Calculated properties

When a Ga atom (neighbours O at 1.87, 1.92, 1.96 and 1.97 Å; H at 1.69 Å; nearest metal Zn at 2.77 Å; 1.69 Å from the defect) at an O vacancy holding two H (charge 0; as two H on metals; the missing O was bonded to 3 Ga; nearest metals Ga at 1.8 Å, Ga at 2.1 Å, Ga at 2.2 Å, Ga at 3.1 Å and Zn at 3.4 Å) in amorphous oxide of Ga and Zn in the atomic ratio 5:1 is calculated with r²SCAN (remark: such values missed their lab check; a learned potential made the glass), the C_Q(⁷¹Ga) is 16.0 MHz and the asymmetry parameter η of the electric field gradient tensor is 0.49. When the aqueous cleavage of the Si-N bond of Si(OSiH3)2(NH2)-NHSiH3 (a cluster model of silicon oxynitride) by HF with H3PO4 (3 further explicit waters, etchant at 1 mol/L, its parts already together, an alternative to the lowest path found, associative path) is calculated with ωB97M-V/SMD//B3LYP-D4 (remark: this method missed its lab check; a structure keeps a stray imaginary mode; ωB97M-V's Si-N barriers are far below those from measured etch rates), the ΔG‡ at 25 °C (maximum rise in G from the reactants or any prior minimum) is 71.3 kJ/mol. We ran GGA-PBEsol on the band of the O-H stretch of weakly hydrogen-bonded OH bonded to Si (the higher in wavenumber of 2 such; 2 modes per cell) at the reacting site before the step O-H* + SiMe3(OMe) → O-SiMe2(OMe)* + CH4 on α-cristobalite SiO2(101) with 4.9 single silanols per nm² (1.6 nm² cell) (remark: such values missed their lab check in r2SCAN+rVV10) and found that its harmonic band position averaged over modes with intensities as weights is 3589 cm-1. When wurtzite ZnO with 8.33% Ca on the cation sublattice ((0001) film with ε_xx = ε_yy = +1% in the film plane, one Zn44Ca4O48 SQS supercell, all dipoles reversed together via the layered hexagonal structure) is calculated with r2SCAN+rVV10 (remark: not checked against measurements), the barrier height for polarization switching is 171.1 meV per formula unit, the energy of the switched state relative to the initial state, with the dopant sites unchanged is 0.0 meV per formula unit and the P_sp (half the switching charge along c) is 75.9 μC/cm2. We ran PBEsol on HSE06 geometries on the (B_Mg + B_Mg) complex in B1 MgO (charge -1, spin 1/2, about C2v symmetry, nucleus: Mg with 6 O at 1.91 to 2.14 Å, 4.4 Å from the atom with the most spin, mean of 2 alike) and found that its ²⁵Mg quadrupolar coupling constant C_Q is -13.6 MHz and its atomic spin population (Voronoi partitioning) is 0.008 electrons. We ran r²SCAN on polar orthorhombic (Pca21) HfO2 with Eu on 6.25% of the cation sites and compensating vacancies on 1.56% of the O sites (no applied stress, Hf30Eu2O63 quasirandom supercell (one configuration), homogeneous reversal via polar-spacer layer interchange) (remark: not checked against measurements) and found that its energy of the switched state relative to the initial state, with the dopant sites unchanged is 18.9 meV per formula unit and its P_sp (half the switching charge along c) is 46.5 μC/cm2. We ran transition-state theory on RPBE with PBEsol's prefactor on an isolated Y adatom on Hf(0001) (remark: the same calculation in r2SCAN+rVV10 missed its lab check on barriers; the slab's magnetism may be an artefact) and found that its site-to-site jump frequency per path along the easiest direction at 25 °C is 5.2e+10 s⁻¹. When Ti_Zr at the (111) CTB with a cation twin plane in ZrN (space group Fm-3m, No. 225) is calculated with RPBE on r2SCAN geometries (remark: not checked against measurements), the E_seg at the site nearest the fault plane, negative for binding is 0.243 eV and the segregation energy at the lowest-energy site near the fault (negative = bound) is 0.044 eV. When a bilayer of α-In2Se3-type In2S3 (fourfold side down) on α-In2Se3-type In2S3 (fourfold side up) midway between AcBbA BcCaB and AcBbA CaAbC stacking (biaxial strain of -2%, stacking sequence read from the bottom up, capital letters denote anions) is calculated with r2SCAN+rVV10 (remark: not checked against measurements; a layer's own planes slip at some shifts, so it may keep its form only by symmetry), the E − E(AcBbA BcCaB) is 17.11 meV per unit cell and the interlayer separation measured between the facing planes of atoms is 3.185 Å. We ran LAK on r2SCAN geometries on an In atom (bonded to 5 O at 2.03 to 2.36 Å) in amorphous In-Ga-Zn oxide (In:Ga:Zn = 4:1:1) (defect-free, quenched sample 6) (remark: such values missed their lab check, which had only other elements; a learned potential made the glass) and found that its ¹¹⁵In nuclear quadrupole coupling constant (C_Q) is 276 MHz. We ran ωB97X-D3(BJ) on the transition state for MoCl5 + Si(OH)(NH2)3 → Mo(OSi(NH2)3)Cl4 + HCl in the gas phase (doublet path; second reactant: a molecular model of a silanol on nitride; surface modeled: silicon nitride) (remark: another of the model's groups binds in the highest saddle, which may lie too low) and found that its unsigned imaginary frequency ν_i is 517 cm-1, its length of the additional Mo-N bond between the two reactants is 2.23 Å, its bond order (Mayer) of the additional Mo···N bonding interaction between the reactants is 0.61 and its Hirshfeld fragment charge (first reactant) is -0.22 e. When decohesion at a (111) layer of sulfur atoms substituting for copper in Cu (space group Fm-3m, No. 225) (1 S per primitive in-plane unit cell (planar density 18.09 × 10¹⁴ cm⁻²), electrically neutral cell, fracture plane between layers originally 2.06 Å apart) is calculated with r²SCAN (remark: not checked against measurements), the W_sep(with S) − W_sep(pure) per S atom for rigid cleavage is -0.67 eV, the peak tensile stress in unrelaxed cleavage is 9.64 GPa and the relative change in peak traction with respect to the pure crystal is -56.6 %.